{"formula": "the gas-phase dissociative electron attachment e⁻ + TaO(NH2)3 → TaO(NH2)2 + NH2⁻", "xc": "ωB97M-V//ωB97X-D3(BJ)", "remark": "not checked against measurements", "thermochemical threshold energy at 0 K [eV]": 3.79}
{"formula": "gas-phase dissociative electron attachment e⁻ + Rh(C5Me5)(C2H4) → Rh(C2H4)⁻ + C5Me5", "xc": "ωB97M-V//ωB97X-D3(BJ)", "remark": "not checked against measurements; spin-contaminated", "thermochemical threshold energy at 0 K [eV]": 2.84}
{"formula": "Pt⁺ + I + 2e⁻ channel of gas-phase PtI electron ionization", "xc": "r²SCAN-D4//ωB97X-D3(BJ)", "remark": "not checked against measurements; includes a large, rough spin-orbit shift", "thermochemical threshold energy at 0 K [eV]": 11.79}
{"formula": "gas-phase dissociative ionization e⁻ + Sn(allyl)Cl3 → SnCl3⁺ + allyl + 2 e⁻", "xc": "ωB97M-V//ωB97X-D3(BJ)", "remark": "not checked against measurements", "thermochemical threshold energy at 0 K [eV]": 10.91}
{"formula": "dissociative electron capture by gaseous GeOI to give GeI⁻ and atomic oxygen", "xc": "r²SCAN-D4//ωB97X-D3(BJ)", "remark": "not checked against measurements", "thermochemical threshold energy at 0 K [eV]": 2.79}
{"formula": "gas-phase dissociative electron attachment e⁻ + SiMe3F → SiMe2F + CH3⁻", "xc": "PBE0-D3(BJ)//ωB97X-D3(BJ)", "remark": "not checked against measurements", "thermochemical threshold energy at 0 K [eV]": 3.97}
{"formula": "ionizing collision of an electron with a free VO2Br molecule producing VO2 + Br⁺ + 2e", "xc": "ωB97M-V//ωB97X-D3(BJ)", "remark": "not checked against measurements; unsure, as CCSD(T) disagrees", "thermochemical threshold energy at 0 K [eV]": 15.10}
{"formula": "gas-phase ion-pair formation e⁻ + n-C3F7I → CF2ICF2⁻ (as loosely held pieces) + CF3⁺ + e⁻", "case": "parent molecule: heptafluoro-1-iodopropane", "xc": "B2GP-PLYP-D3(BJ)//ωB97X-D3(BJ)", "remark": "not checked against measurements", "thermochemical threshold energy at 0 K [eV]": 9.73}
{"formula": "the gas-phase dissociative electron attachment e⁻ + SiBr2 → SiBr⁻ + Br", "xc": "r²SCAN-D4//ωB97X-D3(BJ)", "remark": "not checked against measurements", "thermochemical threshold energy at 0 K [eV]": 2.25}
{"formula": "dissociative ionization of gaseous Pd(PF3) to Pd + PF3⁺ + 2 e⁻ by electron impact", "xc": "ωB97M-V//ωB97X-D3(BJ)", "remark": "not checked against measurements", "thermochemical threshold energy at 0 K [eV]": 13.10}
{"formula": "the gas-phase dissociative ionization e⁻ + SiCl(NHMe) → Si(NHMe)⁺ + Cl + 2 e⁻", "xc": "ωB97M-V//ωB97X-D3(BJ)", "remark": "not checked against measurements", "thermochemical threshold energy at 0 K [eV]": 11.06}
{"formula": "gas-phase DEA pathway from GaH2(NH3) to H plus a GaH(NH3)⁻ ion consisting of weakly bound subunits", "xc": "CCSD(T)//ωB97X-D3(BJ)", "remark": "not checked against measurements", "thermochemical threshold energy at 0 K [eV]": 2.04}
{"formula": "the gas-phase dissociative electron attachment e⁻ + ZrCl3(StBu) → ZrCl3⁻ + StBu", "xc": "PBE0-D3(BJ)//ωB97X-D3(BJ)", "remark": "not checked against measurements; a ground state's spin is unsure", "thermochemical threshold energy at 0 K [eV]": 2.33}
{"formula": "fragmentation of a free SiH molecule into atomic silicon and the H⁻ anion upon electron capture", "xc": "r²SCAN-D4//ωB97X-D3(BJ)", "remark": "not checked against measurements", "thermochemical threshold energy at 0 K [eV]": 2.32}
{"formula": "the gas-phase dissociative ionization e⁻ + SeCl(SH) → Se(SH) + Cl⁺ + 2 e⁻", "xc": "ωB97M-V//ωB97X-D3(BJ)", "remark": "not checked against measurements", "thermochemical threshold energy at 0 K [eV]": 15.38}
{"formula": "dissociative electron capture by gaseous HCO to give CH⁻ and atomic oxygen", "xc": "PBE0-D3(BJ)//ωB97X-D3(BJ)", "remark": "not checked against measurements", "thermochemical threshold energy at 0 K [eV]": 6.99}
{"formula": "gas-phase dissociative ionization e⁻ + GeMe3(NH2) → GeMe3 + NH2⁺ + 2 e⁻", "xc": "r²SCAN-D4//ωB97X-D3(BJ)", "remark": "not checked against measurements", "thermochemical threshold energy at 0 K [eV]": 14.63}
{"formula": "dissociative ionization of gas-phase NHCl by electron impact to give NH⁺ + Cl + 2e⁻", "xc": "r²SCAN-D4//ωB97X-D3(BJ)", "remark": "not checked against measurements; a ground state's spin is unsure", "thermochemical threshold energy at 0 K [eV]": 16.40}
{"formula": "gas-phase dissociative electron attachment e⁻ + HfF4(NCMe) → HfF3(NCMe) + F⁻", "case": "NCMe: acetonitrile", "xc": "ωB97M-V//ωB97X-D3(BJ)", "remark": "not checked against measurements", "thermochemical threshold energy at 0 K [eV]": 3.25}
{"formula": "ion-pair production in the gas phase (e + SiCl2 → SiCl⁺ + Cl⁻ + e)", "xc": "CCSD(T)//ωB97X-D3(BJ)", "remark": "not checked against measurements", "thermochemical threshold energy at 0 K [eV]": 8.19}
{"formula": "the gas-phase dissociative ionization e⁻ + SnFI → SnI⁺ + F + 2 e⁻", "xc": "r²SCAN-D4//ωB97X-D3(BJ)", "remark": "not checked against measurements", "thermochemical threshold energy at 0 K [eV]": 12.05}
{"formula": "ionizing collision of an electron with a free InCl(NH2) molecule producing In(NH2) + Cl⁺ + 2e", "xc": "r²SCAN-D4//ωB97X-D3(BJ)", "remark": "not checked against measurements", "thermochemical threshold energy at 0 K [eV]": 15.50}
{"formula": "dissociative ionization of gas-phase PF2Cl by electron impact to give PFCl⁺ + F + 2e⁻", "xc": "ωB97M-V//ωB97X-D3(BJ)", "remark": "not checked against measurements", "thermochemical threshold energy at 0 K [eV]": 13.94}
{"formula": "gas-phase electron-impact dissociative ionization TiCl3(OAc) + e⁻ → OAc⁺ (rearranged) + TiCl3 + 2e⁻", "xc": "ωB97M-V//ωB97X-D3(BJ)", "remark": "not checked against measurements", "thermochemical threshold energy at 0 K [eV]": 11.51}
{"formula": "dissociative ionization of gas-phase CHFCl by electron impact to give CFCl⁺ + H + 2e⁻", "xc": "CCSD(T)//ωB97X-D3(BJ)", "remark": "not checked against measurements", "thermochemical threshold energy at 0 K [eV]": 13.33}
{"formula": "ionizing collision of an electron with a free IrHF molecule producing IrF + H⁺ + 2e", "xc": "ωB97M-V//ωB97X-D3(BJ)", "remark": "not checked against measurements; includes a large, rough spin-orbit shift; a ground state's spin is unsure", "thermochemical threshold energy at 0 K [eV]": 16.30}
{"formula": "the gas-phase dissociative ionization e⁻ + BMe(OEt) → BMe⁺ + OEt + 2 e⁻", "xc": "CCSD(T)//ωB97X-D3(BJ)", "remark": "not checked against measurements; a structure keeps a stray imaginary mode", "thermochemical threshold energy at 0 K [eV]": 13.46}
{"formula": "ionizing collision of an electron with a free C2N2 molecule producing NCC + N⁺ + 2e", "case": "parent molecule: cyanogen", "xc": "ωB97M-V//ωB97X-D3(BJ)", "thermochemical threshold energy at 0 K [eV]": 23.15}
{"formula": "gas-phase dissociative electron attachment e⁻ + SnMe3(OMe) → SnMe3⁻ + OCH3", "xc": "ωB97M-V//ωB97X-D3(BJ)", "remark": "not checked against measurements", "thermochemical threshold energy at 0 K [eV]": 1.91}
{"formula": "ionizing collision of an electron with a free CrCl2 molecule producing CrCl + Cl⁺ + 2e", "xc": "ωB97M-V//ωB97X-D3(BJ)", "remark": "not checked against measurements", "thermochemical threshold energy at 0 K [eV]": 16.79}
{"formula": "reaction Ru(CO)(g) + e⁻ → Ru⁺(g) + CO(g) + 2e⁻", "xc": "B2GP-PLYP-D3(BJ)//ωB97X-D3(BJ)", "remark": "not checked against measurements; an atom's spin-orbit lowering may be too small", "thermochemical threshold energy at 0 K [eV]": 9.32}
{"formula": "the gas-phase dissociative electron attachment e⁻ + IrCp(cod) → Ir(cod)⁻ + Cp", "case": "cod: 1,5-cyclooctadiene", "xc": "r²SCAN-D4//ωB97X-D3(BJ)", "remark": "not checked against measurements", "thermochemical threshold energy at 0 K [eV]": 4.21}